Simulation summary

formula	symmetry	functional	remark	ΔEf [eV atom⁻¹]
MgSbS2Br	C2/m	LDA	doubtful: it includes the strain energy of another functional's geometry	-1.06
MoSi4C5	P3m1	MACE-MPA-0 (machine-learned potential)	-	-0.10
BNbO4	I-4	SCAN	-	-2.72
SnTiS3Se	Cm	HSE06	doubtful: it includes the strain energy of another functional's geometry	-0.85